- H interstitial in amorphous In-Ga-Zn-O (In:Ga:Zn = 2:2:1), charge -1, H coordinated by 2 In (1.76 Å, 1.79 Å), nearest-neighbour O of H at 2.32 Å: r2SCAN (remark: a learned potential made the glass; this method's wavenumbers just missed their lab check) maximum harmonic vibrational wavenumber of H 2089 cm⁻¹, H Bader charge -0.41 e
- amorphous InGaZnO4 of low density (4.75 g/cm³), In atom (bonded to 5 O; 3.10 Å from the defect) at an O vacancy holding one H (charge +1; as H on metal; the missing O was bonded to 1 Ga and 2 Zn; nearest metals Ga at 1.8 Å, Zn at 2.1 Å, Zn at 2.8 Å, In at 3.1 Å and Ga at 3.7 Å): r2SCAN (remark: such values missed their lab check, which had only other elements; a learned potential made the glass) indium-115 quadrupolar coupling C_Q -141 MHz, EFG asymmetry parameter η 0.72
- gas-phase reaction Ni(tfac)2 → Ni(tfac) + tfac, tfac: trifluoroacetylacetonato: r²SCAN-D4//PBE0-D3(BJ) (remark: not checked against measurements; a ground state's spin is unsure) bond dissociation energy at 298 K (as an enthalpy) 399.5 kJ mol⁻¹
- the gas-phase dissociative ionization e⁻ + GeH2(iBu) → GeH(iBu)⁺ + H + 2 e⁻: ωB97M-V//ωB97X-D3(BJ) (remark: not checked against measurements) thermochemical threshold at 0 K 10.18 eV
- amorphous SiO2 film surface with an areal OH density of 4.1/nm², reaction O-[C5H13O2Si]* + Mo(NtBu)2(NMe2)2 → O-Mo(NtBu)2(NMe2)* + [C5H13O2Si]NMe2 (Mo(NtBu)2(NMe2)2 = bis(tert-butylimido)bis(dimethylamido)molybdenum) at a full inhibitor layer of trimethoxy(propyl)silane (bound by Si(nPr)(OMe)3 + H* → SiC5H13O2* + CH4O; 2.8 per nm²), less one molecule per cell,, 1.45 nm² periodic slab model: optB88-vdW//r²SCAN+rVV10 (remark: not checked against measurements; one patch of a glass that a learned potential made; the slab has a lower form) reaction energy before product desorption, relative to the separated reactants 0.59 eV
- reaction Sc(Me-amd)2* → Sc(CH3NC(CH3)NCH2)(Me-amd)* + H* on Al/Sc-terminated Al3Sc(111), Me-amd: N,N'-dimethylacetamidinate: rev-vdW-DF2 (remark: this method missed its lab check) E_TS − E_IS, with the adsorbed reactant as initial state 0.93 eV
- 2H-aluminum nitride, missing N atom neighboring C on the N site, charge +1, spin 1/2, about Cs symmetry, nucleus: Al with 2 N at 1.84 Å and 1 C at 1.85 Å, 3.47 Å from the atom with the most spin: HSE06 (remark: the isotropic part lacks core polarization) isotropic hyperfine parameter a for ²⁷Al -21.7 MHz, axial hyperfine coupling constant b of ²⁷Al with A∥ = a + 2b 3.86 MHz
- dissociation of adsorbed CH3N(CH2)CH2 into CH3N(CH)CH2* and H* on Al-terminated RuAl(100): r²SCAN+rVV10//rev-vdW-DF2 (remark: not checked against measurements) energy change of the surface reaction, each species adsorbed on its own 0.69 eV
- bare W(110), reaction Mo(PhEt)2 → C16H19Mo* + H* (by C-H scission; Mo(PhEt)2 = bis(ethylbenzene)molybdenum) at a full inhibitor layer of butanethiol (bound by BuSH → C4H9* + S* + ½ H2; 2.7 per nm²), 1.48 nm² cell: r²SCAN+rVV10 (remark: an unconfirmed saddle; the inhibitors move aside, over an unknown barrier) interatomic distance between the reacting carbon and hydrogen atoms at the transition state 1.53 Å, interatomic distance between the reacting hydrogen and tungsten atoms at the transition state 1.83 Å, interatomic distance between the reacting carbon and tungsten atoms at the transition state 2.45 Å
- an isolated pair of neutral Ga and Xe atoms, lowest electronic state found: scalar-relativistic r²SCAN highest occupied one-electron energy level at an internuclear separation of 0.3 Å -1.99 eV, highest occupied one-electron energy level at an internuclear separation of 0.35 Å -1.93 eV, highest occupied one-electron energy level at an internuclear separation of 0.4 Å -1.29 eV, highest occupied one-electron energy level at an internuclear separation of 0.45 Å -3.29 eV, highest occupied one-electron energy level at an internuclear separation of 0.5 Å -3.89 eV, highest occupied one-electron energy level at an internuclear separation of 0.6 Å -3.07 eV
- added Ga atom in a-Si:H (H content 10 at.%), charge +1, Fermi level at the gap centre, ⟨lowest-energy site⟩ averaged over the simulation cells: DD-PBE0 on r²SCAN geometries (remark: not checked against measurements; a learned potential made the glass) solution energy referenced to the isolated Ga atom -2.55 eV
- wurtzite gallium nitride, Pt interstitial defect, spin state with total moment 0 μB for defect charge +4 and 1 μB for defect charge +3: DD-r²SCAN (remark: one charge is never the lowest (negative U)) transition level ε(+3/+4) measured from the VBM 0.35 eV, transition level ε(+3/+4) measured down from the CBM 3.34 eV
- amorphous In-Ga-Zn oxide (In:Ga:Zn = 3:1:2), Ga atom (neighbours O at 1.83, 1.92, 1.93, 1.98 and 2.17 Å; nearest metal In at 3.09 Å), defect-free, quenched sample 4: r2SCAN (remark: not checked against measurements; a learned potential made the glass) Ga 1s XPS binding energy shift (initial-state approximation) referenced to the mean of all Ga sites in the defect-free film 0.06 eV
- Ga-Zn-O in the amorphous phase (Ga:Zn at. ratio 1:2), Zn atom (bonded to 4 O; 3.51 Å from the defect) at an O vacancy (charge +2; the missing O was bonded to 2 Ga and 2 Zn; nearest metals Ga at 2.1 Å, Zn at 2.4 Å, Zn at 2.8 Å, Ga at 3.0 Å and Zn at 3.4 Å): LAK on r²SCAN geometries (remark: such values missed their lab check; a learned potential made the glass; includes a lasting rearrangement of the glass) QCC C_Q for Zn-67 21.3 MHz
- wurtzite GaN with 4.17% Ca and 4.17% Ti on the cation sublattice, fully relaxed Ga44Ca2Ti2N48 supercell, one special quasi-random structure: HSE06 (remark: the same calculation in r2SCAN+rVV10 missed its lab check) ion-clamped dielectric constant perpendicular to c 5.21, ε_∞ parallel to c 5.37
- NbAs (niobium arsenide) in I41md, no. 109, substrate-free layer, 2.36 nm thick, parallel to the (001) plane, Nb-terminated upper face, dissimilar lower face, 16 atomic layers, 300 K, current flow along the in-plane <100> axis of lower conductance: RPBE on rescaled r²SCAN geometries (remark: not checked against measurements) ballistic conductance per unit width at E − E_F = -0.2 eV 10.4 G₀/nm, ballistic conductance per unit width at E − E_F = -0.1 eV 8.36 G₀/nm, ballistic conductance per unit width at E − E_F = +0.1 eV 5.52 G₀/nm, ballistic conductance per unit width at E − E_F = +0.2 eV 5.10 G₀/nm
- Ta2N in P-31m, dissolved Co, rich limits set by the pure elements or spontaneous vacancies, ignoring other compounds: optB86b-vdW on r²SCAN geometries (remark: the same calculation in r2SCAN missed its lab check; this route is in doubt) equilibrium activation energy Q for diffusion via Ta vacancies in the Ta-rich limit, measured from its lowest-energy site 5.29 eV, equilibrium activation energy Q for diffusion via Ta vacancies in the N-rich limit, measured from its lowest-energy site 3.74 eV
- bare Cu(111) surface, In atom (bonded to 3 C, and to 3 Cu of the surface) of intact adsorbed InMe3, adsorbed at an areal density of 1.14/nm²: RPBE ΔSCF on r²SCAN+rVV10 geometries (remark: not checked against measurements; at best metastable, as a reacted form is lower) core-level In 3d5/2 binding-energy shift (relative to In bonded to 3 C in gaseous InMe3, after adding the adsorbate-free surface's work function) -2.70 eV
- beta-silicon nitride in P63/m, no. 176, Fe interstitial defect, charge state +1, 3 unpaired electrons, free-carrier scattering neglected, defect concentration 1 × 10²⁰ cm⁻³: HSE06 (partly with r²SCAN force constants) + T-matrix and Boltzmann transport (remark: the same calculation in r2SCAN missed its lab check on dopants that give free carriers; the defect's scattering is probably a little low; leaves out scattering by the defect's spin or reorientation; this method makes the pure crystal's conductivity far too high) mean phonon-defect scattering rate at 2 THz (force-constant perturbation only) 0.25 ns⁻¹, mean phonon-defect scattering rate at 3 THz (force-constant perturbation only) 3.5 ns⁻¹, mean phonon-defect scattering rate at 4 THz (force-constant perturbation only) 2.8 ns⁻¹, mean phonon-defect scattering rate at 6 THz (force-constant perturbation only) 7.3 ns⁻¹, mean phonon-defect scattering rate at 8 THz (force-constant perturbation only) 13 ns⁻¹, mean phonon-defect scattering rate at 12 THz (force-constant perturbation only) 22 ns⁻¹
- amorphous SiBCN containing 8 atomic percent hydrogen (modeled as Si28B24N54C8H10), reaction Si-N + H2O → Si-OH + H-N of one molecule with one Si-N bond, for a single Si–N bond of 1.72 Å chosen as representative, the attacked Si having 3 N and 1 C nearest neighbours and the leaving N having 1 B and 2 Si, at 108° and 117° to the bond: r²SCAN+rVV10 (remark: not checked against measurements; the glass is a bond-switching model; other bonds change too; this glass's gap and easiest reactions may be those of defects) initial-state energy (molecule next to the bond) referenced to the free gas and the bare glass 1.83 eV
- aqueous conversion of [BiF3(H2O)2] (distorted square pyramidal, singlet) to [BiF3] (trigonal pyramidal, singlet), water gained or lost referenced to the liquid: LC-ωPBE-D3(BJ)/SMD//B3LYP-D4 with no outer waters (remark: not checked against measurements) standard Gibbs energy change (ΔG°, 25 °C) -5.5 kJ mol⁻¹
- SiH3–TiSi2(131) adsorption system (Strukturbericht C54 substrate, Si/Ti termination, Miller indices in the a < b < c setting): RPBE//rev-vdW-DF2 (remark: the same calculation in rev-vdW-DF2 missed its lab check) formation energy (reference species: SiH4(g), H2(g)) -0.91 eV
- interstitial F at the coincidence interface of tetragonal WSi2(110) with Si-terminated 3C-SiC(111), most stable interstitial site, one solute atom per 0.71 nm², matched at 4:9 surface cells, rotated by 0.2°, SiC strained by -1.7% and -2.5%: r2SCAN (remark: not checked against measurements; an idealized interface, with no sites tried inside the SiC) segregation energy referenced to an interstitial site in bulk WSi2 (negative values favor segregation) -5.00 eV
- defect-pyrochlore KNbO3, stress-free, space group Cc: HSE06 on r²SCAN+rVV10 geometries (remark: not checked against measurements; the defect-pyrochlore cell's phonons weren't tested) calculated band gap 4.80 eV
- RuSi (ruthenium monosilicide) in Pm-3m, no. 221, unsupported nanowire of diameter 0.93 nm with its axis along [100], made, Ru8Si8 per period, 16 atoms in total: RPBE on rescaled r²SCAN geometries (remark: functionals differ widely on its moments; its moments gain little, and may vanish with more k-points) maximum magnetic moment per atomic site 0.00 μ_B
- gaseous MoCl(NCMe)2, name: bis(acetonitrile)chloromolybdenum: ωB97M-V//ωB97X-D3(BJ) ΔE for cation relaxation from the neutral equilibrium structure -1.04 eV
- gaseous Ti(SiMe3)Cl2, name: dichloro(trimethylsilyl)titanium: ωB97M-V//ωB97X-D3(BJ) (remark: not checked against measurements) adiabatic electron affinity 2.03 eV
- Si(OEt)4 adsorbed on bare Mo(110), adsorbed without dissociation, 0.89/nm²: r²SCAN+rVV10 (remark: this method missed its lab check; partly dissociated, with a bond stretched by over 18%) adsorption energy (negative if bound) -2.35 eV
- Ce-doped m-ZrO2 (P21/c), 12.5 cat% Ce, ε_xx = ε_yy = 0% referred to the polar phase's (001) plane, this phase's own lowest-energy orientation, one SQS realization, Zr28Ce4O64: PBEsol (remark: not checked against measurements) shortest lattice parameter of the pseudocubic cell 5.102 Å, second-longest pseudocubic lattice parameter 5.290 Å, longest cell edge in the pseudocubic setting 5.335 Å
- gas-phase fragmentation of NbOBr3⁺ to O⁺ and neutral NbBr3: ωB97M-V//ωB97X-D3(BJ) (remark: not checked against measurements) D(0 K) 10.37 eV
- 4H-silicon carbide in P63mc, no. 186, Si on the C site, 4H polytype, charge +1, spin 1/2, on the quasi-cubic site of C, about C1 symmetry, nucleus: Si with 3 C at 1.87 to 1.88 Å and 1 Si at 2.16 Å, 2.16 Å from the atom with the most spin: DD-PBE0 on HSE06 geometries ∫(ρ↑ − ρ↓) dV over the atom's Voronoi cell 0.002 electrons
- WC-type tantalum nitride, v_Ta-mediated Ti_Ta diffusion, path: the lowest for long-range travel within one plane: RPBE (remark: not checked against measurements) migration barrier E_m 3.39 eV, migration volume (positive if pressure raises the barrier) 3.2 Å³, dE_m/dε for in-plane biaxial strain, (001) plane (ε > 0 in tension) -155 meV/%, lower limit over orientations of the slope of hopping barrier versus tensile strain, uniaxial loading along [100] -106 meV/%, max. dE_m/dε over orientations (uniaxial stress ∥ [100], tensile ε > 0) 47 meV/%